First-principles data

Crystal & Space group & Theory & Result \\
\hline
Ba$_2$ScTe$_5$Y & Cmc2$_1$, orthorhombic & r2SCAN+rVV10 & hole mass along the b-axis 0.23 m_e; c-axis hole mass m$_h$,c 0.88 m_e; hole effective mass along [100] 0.94 m_e \\
AsCd & Pbca, orthorhombic & DFT-r2SCAN & c-axis hole mass m$_h$,c 0.22 m_e; hole effective mass along [100] 0.44 m_e; hole mass along the b-axis 0.65 m_e \\
Br$_6$Li$_2$SbTl & R$\bar{3}$, rhombohedral & r2SCAN+rVV10 & hole effective mass in the ab plane 0.73 m_e; c-axis hole mass m$_h$,c 0.49 m_e \\
C$_{12}$H$_{14}$N$_2$O$_7$S & P$\bar{1}$, triclinic & r2SCAN+rVV10 & hole effective mass along [100] 1.1 m_e \\
Ca5Au2N4 & P4/ncc & DFT-r2SCAN & hole effective mass in the ab plane 16 m_e; c-axis hole mass m$_h$,c 1.8 m_e \\
Bi$_2$Li$_4$Sr & R$\bar{3}$m, rhombohedral & DFT-r2SCAN & hole effective mass in the ab plane 0.28 m_e; c-axis hole mass m$_h$,c 1.3 m_e \\
Br$_6$CdGeRb$_2$ & R$\bar{3}$, rhombohedral & r2SCAN+rVV10 & hole effective mass in the ab plane 0.68 m_e; c-axis hole mass m$_h$,c 0.67 m_e \\
Ca5As2OS & Cmc21 & DFT-r2SCAN & hole effective mass along [100] 0.16 m_e; c-axis hole mass m$_h$,c 2.2 m_e \\
NiO$_6$Se$_2$ & P2$_1$/c, monoclinic & r2SCAN+U & effective mass of holes at 19° to the bc-plane normal 1.9 m_e; hole mass along the b-axis 3.0 m_e; m$_h$* (19° from c) 5.3 m_e \\
PuNbO4 & C2/c & DFT-r2SCAN & effective mass of holes at 8° to the bc-plane normal 16 m_e \\
C$_{15}$H$_{18}$N$_2$O$_4$ & P$\bar{1}$, triclinic & r2SCAN+rVV10 & hole effective mass at 9° from the c* axis 3.4 m_e; effective mass of holes at 5° to the bc-plane normal 7.0 m_e; hole effective mass m$_h$* at 10° from [010] 7.9 m_e \\
Ag$_2$InScSe$_4$ & I$\bar{4}$, tetragonal & r2SCAN+rVV10 & hole effective mass in the ab plane 3.6 m_e; c-axis hole mass m$_h$,c 2.6 m_e \\
Rb$_3$S$_8$Tb$_3$Zr & R$\bar{3}$m, rhombohedral & r2SCAN+rVV10 & hole effective mass in the ab plane 0.60 m_e; c-axis hole mass m$_h$,c 10 m_e \\
F$_2$Na$_5$O$_4$V & Amm2, orthorhombic & DFT-r2SCAN & hole mass along the b-axis 1.6 m_e; c-axis hole mass m$_h$,c 8.9 m_e \\
Sr(H2PO4)2 & P1 & r2SCAN+rVV10 & hole effective mass at 19° from [011] 9.6 m_e; hole effective mass at 10° from [101] 23 m_e; hole eff. mass (28° from a) 47 m_e \\
C$_{14}$H$_{13}$NO$_6$Zn & P$\bar{1}$, triclinic & r2SCAN+rVV10 & hole effective mass at 20° from [101] 7.8 m_e; hole effective mass at 15° from [011] 12 m_e; hole effective mass at 9° from [110] 21 m_e \\
beta-sodium monouranate & Pbca, orthorhombic & DFT-r2SCAN & c-axis hole mass m$_h$,c 2.5 m_e; hole effective mass along [100] 3.4 m_e; hole mass along the b-axis 5.4 m_e \\
La2Se3 & P-3m1 & r2SCAN+rVV10 & hole effective mass in the ab plane 0.57 m_e; c-axis hole mass m$_h$,c 0.38 m_e \\
F$_6$GaPdTl & P312, trigonal & DFT-r2SCAN & hole effective mass in the ab plane 7.8 m_e; c-axis hole mass m$_h$,c 8.2 m_e \\
C$_{26}$H$_{36}$N$_4$O$_8$Zn & P$\bar{1}$, triclinic & r2SCAN+rVV10 & m$_h$* (5° from c) 1.7 m_e; hole effective mass m$_h$* at 6° from [010] 3.2 m_e \\
Li6NI3 & I4/m & DFT-r2SCAN & hole effective mass in the ab plane 4.7 m_e; c-axis hole mass m$_h$,c 5.7 m_e \\
Nd4Ni3O8 & I4/mmm & r2SCAN+U & hole effective mass in the ab plane 6.0 m_e \\
As$_2$In$_2$O$_7$Rb$_2$ & P$\bar{3}$m1, trigonal & DFT-r2SCAN & hole effective mass in the ab plane 9.7 m_e; c-axis hole mass m$_h$,c 6.2 m_e \\
potassium trichlorostannate & R3c, rhombohedral & r2SCAN+rVV10 & hole effective mass in the ab plane 1.4 m_e; c-axis hole mass m$_h$,c 4.3 m_e \\
La6CoGe2S14 & P3 & DFT-r2SCAN & hole effective mass in the ab plane 3.5 m_e; c-axis hole mass m$_h$,c 4.2 m_e \\
Br$_9$Li$_2$PuRb$_3$ & P$\bar{3}$m1, trigonal & r2SCAN+rVV10 & hole effective mass in the ab plane 1.5 m_e; c-axis hole mass m$_h$,c 30 m_e \\
Ge2TeI2 & R-3m & r2SCAN+rVV10 & hole effective mass in the ab plane 0.28 m_e; c-axis hole mass m$_h$,c 1.1 m_e \\
C$_{14}$H$_{14}$Br$_2$N$_6$O & P$\bar{1}$, triclinic & r2SCAN+rVV10 & m$_h$* (15° from c) 9.1 m_e; hole effective mass at 23° from the normal to the ac plane 9.5 m_e; effective mass of holes at 3° to the bc-plane normal 39 m_e \\
C$_2$CoCs$_2$O$_6$ & C2/m, monoclinic & r2SCAN+U+rVV10 & hole mass along the b-axis 2.3 m_e; hole eff. mass (2° from a) 9.2 m_e \\
F$_{12}$GaNa$_6$ & R$\bar{3}$, rhombohedral & DFT-r2SCAN & hole effective mass in the ab plane 23 m_e; c-axis hole mass m$_h$,c 41 m_e \\
CsO$_8$TiW$_2$ & C2/m, monoclinic & r2SCAN+U & hole mass along the b-axis 15 m_e; hole eff. mass (2° from a) 22 m_e \\
Br$_6$RbScY & P$\bar{3}$1c, trigonal & r2SCAN+rVV10 & hole effective mass in the ab plane 6.0 m_e; c-axis hole mass m$_h$,c 23 m_e \\